According to MACE-MPA-0 (machine-learned potential), YInTaNbO8 (P2, #3) has a lowest q = 0 optical phonon frequency ν_opt (minus sign if imaginary) of 91.28 cm-1.

According to SevenNet-0 (machine-learned potential), CoCuAl2 (P4/mmm, #123) has a lowest q = 0 optical phonon frequency ν_opt (minus sign if imaginary) of 97.07 cm-1.